First-principles data

MgScAlO4 (space group R3m), (11-20) surface, 8.1 Å film / DFT-PBEsol / average nearest-neighbor distance: 1.899 angstrom / slab thickness between the outermost nuclei: 6.832 angstrom / min. internuclear distance: 1.769 angstrom
Ga5InPAs5 (space group Cm, no. 8), neutral phosphorus-on-gallium antisite (site 2 of 5), 36-atom cell / mBJ / largest local spin magnetic moment μ_spin: 0.000 μB